trigonal ordered ZnS0.25Se0.5Te0.25 (P3m1)
functional: SevenNet-0 (machine-learned potential)
bulk modulus K: 55 GPa

monoclinic Na2V4O9 (C2/m)
functional: PBE+U
average volume per atom: 12.4 A^3/atom